DFT results

Within r²SCAN, a hexagonal Zr₅Sn₃(10-11) slab [P6₃/mcm] (terminated by half a plane of Zr, with Sn beneath) is found to have a surface energy σ of 1.73 J m⁻².
Interstitial Se (Seᵢ) in tetragonal ordered Mg₀.₅Zn₀.₅Se [I-42d] was studied in r2SCAN+rVV10 with HSE06 band edges, where its (+2/+1) defect level above the top of the valence band equals 0.28 eV, its (+2/+1) defect level below the bottom of the conduction band equals 2.78 eV, its (+1/0) defect level above the top of the valence band equals 0.33 eV, its (+1/0) defect level below the bottom of the conduction band equals 2.73 eV, its (0/-1) defect level above the top of the valence band equals 2.95 eV and its (0/-1) defect level below the bottom of the conduction band equals 0.11 eV.
a rock salt indium monoarsenide(110) slab [Fm-3m] (terminated by half a plane of InAs, with InAs beneath) was studied in r²SCAN, where its surface energy σ equals 0.53 J m⁻². As measured, InAs (F-43m) has a surface energy of 0.43 J/m² (single crystal, (110) face, indentation).
Within r²SCAN, an orthorhombic HgZn₂S₃(132) slab [Fdd2] (HgZn₂S₃-terminated, with HgZn₂S₃ beneath) is found to have an average surface formation energy of 0.42 J m⁻² and a tensile surface stress averaged over both faces and all in-plane directions of 0.2 N/m.
Within r2SCAN with HSE06 band edges, a vacant O site (Va_{O}) in rhombohedral bismuth scandium oxide (BiScO₃) [R3c] (remark: further charges may be stable) is found to have an E_ZPL (hole capture, initial charge 0) of 2.48 eV, a d_FC (hole capture, initial charge state 0) of 0.83 eV, a mean energy of the phonons coupled to hole capture by a centre of charge 0 of 41 meV, a lower bound on the Huang–Rhys factor S for hole capture in charge state 0 of 20.1, a classical hole capture barrier from the configuration coordinate diagram (initial charge 0) of 0.83 eV and a PL band maximum ħω_max for radiative capture of a VBM hole in charge state 0 of 1.65 eV.
Within r²SCAN, a hexagonal Sc₃O(10-10) slab [P6₃/mcm] (Sc-terminated, with Sc beneath) is found to have an E_vac − E_F of 3.07 eV.
A vacant S site (Va_{S}) in rhombohedral magnesium thioaluminate (MgAl₂S₄) [R-3m] (Wyckoff 6c, x = 0, y = 0, z = 0.3, in the chemical potential limit that most favors the defect) was studied in r2SCAN+rVV10 with HSE06 band edges (remark: further charges may be stable), where its defect formation energy ΔH_D,q (q = +2, E_F = E_V) equals -1.54 eV, its defect formation energy ΔH_D,q (q = +1, E_F = E_V) equals -0.19 eV and its defect formation energy ΔH_D,q (q = 0, E_F = E_V) equals 1.14 eV.
Within r2SCAN+rVV10, hexagonal vanadium(IV) selenide (VSe₂) [P6₃/mmc] is found to have a calculated monolayer bandgap E_g of 0.65 eV.